compound & symmetry & theory & calculated energy gap [eV] \\
\hline
indium(I) selenide & C2/m, no. 12 & GGA-PBEsol & 0.00 \\